Computed values

Within r2SCAN meta-GGA, ThHf2N4 in Cmcm is found to have a real part of the dielectric constant at a wavelength of 633 nm of 10 and an optical dielectric constant (imaginary part, 633 nm) of 2.7.

Zr3HfMgSc in P21/m, #11 was studied in r2SCAN meta-GGA, where its electric field gradient Vzz at Sc equals -1.29 ×10²¹ V/m², its (Vxx − Vyy)/Vzz at the Sc site equals 0.44, its magnitude of the Sc quadrupole coupling constant equals 6.85 MHz, its highest ν_NQR(Sc) equals 1.44 MHz, its electric field gradient Vzz at Mg equals -1.07 ×10²¹ V/m² and its (Vxx − Vyy)/Vzz at the Mg site equals 0.01.